DFT results

crystal  space group  method  result
hexagonal BaYCuO<sub>3</sub>  P6<sub>3</sub>/mmc, hexagonal  DFT (r2SCAN)  net spin moment 0.00 μB/atom
rhombohedral ordered Rb0.5Li0.5NO3  #148  G0W0@r2SCAN  minimum over k of E<sub>c</sub>(k) − E<sub>v</sub>(k) in r2SCAN-based G0W0 7.05 eV; minimum direct gap minus fundamental gap from G0W0 on top of r2SCAN 0.00 eV
trigonal MnSnS<sub>2</sub>  P-3m1, trigonal  r2SCAN+rVV10  calculated VBM–CBM gap 0.00 eV
trigonal NaSc5Ti2VN9  #156  r2SCAN+Gutzwiller  DFT+Gutzwiller mass renormalization 1.14; √⟨m_z²⟩ on the most magnetic site (DFT+Gutzwiller) 1.66 μ_B
Y3NiHfN5  R3m  DFT (r2SCAN)  net spin moment 0.00 μB/atom
cubic MgPdTe  F-43m, cubic  r2SCAN+rVV10  calculated VBM–CBM gap 0.00 eV
monoclinic Mg<sub>3</sub>ScAlN<sub>4</sub>  C2/c, monoclinic  DFT (r2SCAN)  V/N 11.7 A^3/atom
orthorhombic YNiO(BO<sub>3</sub>)  Pnma, orthorhombic  r2SCAN+U  ΔH<sub>f</sub> -2.71 eV atom⁻¹